Simulation summary

Calculations on a neutral Al vacancy in AlSi2O6 in C222 (36-atom cell, from the pure elements) with DFT-PBEsol yield a defect formation energy of 14.80 eV. With DFT-r2SCAN, we obtain for Cs2Li3At5 in C2/m a mean electron mass of 0.26 electron masses. With DFT-HSE06, we obtain for LaY4P5 in Immm (remark: doubtful: it includes the strain energy of another functional's geometry) an energy of formation of -1.82 eV per atom. With SCAN+rVV10, we obtain for neutral interstitial H (H$_{i}$) in HfPtGe in Pnma, No. 62 (24-atom cell, from the pure elements) (remark: doubtful: it includes the strain energy of another functional's geometry) a defect formation energy of 0.47 eV. Calculations on CdHg3STe3 in Amm2 with DFT-PBEsol yield an energy of formation of -0.21 eV per atom. With DFT-r2SCAN, we obtain for Li at the Mg position (Li$_{Mg}$) in BaMgAl$_3$ in I$\bar{4}$m2, No. 119 (1 in 9) a substitution energy of 0.16 eV. With DFT-r2SCAN, we obtain for the (100) facet of ThOsSi$_3$ in I4mm, No. 107 (12.6 Å film) a computed band gap of 0.00 eV. With DFT-r2SCAN, we obtain for Au at the Pt position (Au$_{Pt}$) (next to 2 Ga, 8 Pt and 2 Ti) in TiPt$_6$Ga in P4/mmm, No. 123 (1 in 24) a density of states within about 0.4 eV of the Fermi level of 0.435 states/eV per atom. With DFT-HSE06, we obtain for the (010) facet of Fr$_4$RbBr$_5$ in Immm, No. 71 (10.9 Å film) a surface energy of 0.08 J/m². With DFT-HSE06, we obtain for Hf substituting for Lu in LuPdSn in P31m (1 in 9) a substitution energy of 0.94 eV. With DFT-r2SCAN, we obtain for the (101) facet of V$_2$Sn in I4/mmm, No. 139 (6.1 Å film) a density of states within about 0.2 eV of the Fermi level of 0.885 states/eV per atom. With rev-vdW-DF2, we obtain for Sb at the Se position (Sb$_{Se}$) in Nb$_3$WSeTe$_7$ in Cm, No. 8 (1 in 4) (remark: doubtful: it includes the strain energy of another functional's geometry) a substitution energy of 1.39 eV. Calculations on the (001) facet of BaTeO$_4$ (barium tellurate) in P2$_1$/c, No. 14 (13.5 Å film) with LAK (remark: doubtful: it includes the strain energy of another functional's geometry) yield a surface energy of 0.54 J/m². Calculations on TiPtAu in P4/nmm with DFT-PBEsol yield a density of states within about 0.2 eV of the Fermi level of 0.426 states/eV per atom, a shear modulus (Hill average) of 51.82 GPa, a Young's modulus (Hill average) of 143.1 GPa, an elastic constant C11 of 226.7 GPa, an elastic constant C12 of 213.2 GPa and an elastic constant C13 of 148.4 GPa. Calculations on the (100) surface of Zr6PdIn in I4/mmm (4.4 Å film) with WC yield a work function of 3.28 eV. With DFT-HSE06, we obtain for the (10$\bar{1}$0) facet of Ni$_3$Al (trinickel aluminide) in P6$_3$/mmc, No. 194 (8.7 Å film) (remark: doubtful) a work function of 4.46 eV. With optPBE-vdW, we obtain for Cl substituting for Se (3-fold site) in SrMo6Se8 in R-3 (1 in 16) a density of states within about 0.4 eV of the Fermi level of 0.380 states/eV per atom. With DFT (LDA), we obtain for Sb substituting for Nb (next to 3 C) in Nb4Al2CN in P-3m1 (25% Sb) a density of states within about 0.4 eV of the Fermi level of 0.502 states/eV per atom. Calculations on the (100) facet of stannite CuZn$_2$InS$_4$ in I$\bar{4}$2m, No. 121 (8.1 Å film) with DFT-r2SCAN yield an ionization potential of 5.17 eV. With mBEEF, we obtain for C substituting for N (next to 1 Zr) in Ba2ZrTiN4 in P4mm (1 in 16) (remark: doubtful) a net spin moment of the cell of 1 μB. Calculations on NbTeBr3 in P2/c with r²SCAN+D3(BJ) yield a lattice constant a of 6.669 Å, a lattice constant b of 7.180 Å and a lattice constant c of 12.61 Å. Calculations on a neutral Pt vacancy in Mg8Pt2Bi3 in Cmmm (26-atom cell) with DFT-r2SCAN yield a density of states within about 0.4 eV of the Fermi level of 0.322 states/eV per atom. With DFT-PBEsol, we obtain for NbW4Mo2 in Fmm2 an elastic Debye temperature of 387.2 K. Calculations on YScIrZn in F-43m with DFT-PBEsol (remark: without LO-TO splitting) yield a top optical phonon of 215 cm⁻¹. With DFT-HSE06, we obtain for AgCl (silver chloride) in R3m, No. 160 a computed band gap of 2.58 eV. In experiments on AgCl (phase not stated), the band gap is 3.2 eV (50 K). Calculations on Sr$_4$Ni$_3$PdSe$_8$ in C2/m, No. 12 with SevenNet-0 (machine-learned potential) (remark: doubtful: it relaxed to a cell whose proportions differ from the given one's by over 8%) yield a bulk modulus of 32 GPa. With DFT-PBEsol, we obtain for Re at the Si position (Re$_{Si}$) in cubic calcium metasilicate perovskite (1 in 8) a net spin moment of the cell of 3 μB and a largest spin moment on one atom of 1.444 μB. With SCAN+rVV10, we obtain for a neutral La vacancy in LaNbO4 in P21 (24-atom cell) a computed gap between filled and empty levels of 1.022 eV. With DFT-HSE06, we obtain for the (010) surface of LaY5Bi6 in C2/m (13.4 Å film) a work function of 3.89 eV. Calculations on ordered In$_{1.5}$Al$_{0.5}$O$_3$ in P$\bar{6}$m2, No. 187 with DFT-r2SCAN (remark: doubtful) yield a hole mass (harmonic mean over directions) of 4.940 m_e. Calculations on BaZnAlSi$_2$ in I$\bar{4}$m2, No. 119 with r²SCAN+SOC yield a volume of 20.9 Å³ per atom. Calculations on the (001) facet of CaTiF$_6$ (calcium hexafluorotitanate) in Fm$\bar{3}$m, No. 225 (16.5 Å film) with r²SCAN+D3(BJ) yield a surface energy of 0.37 J/m².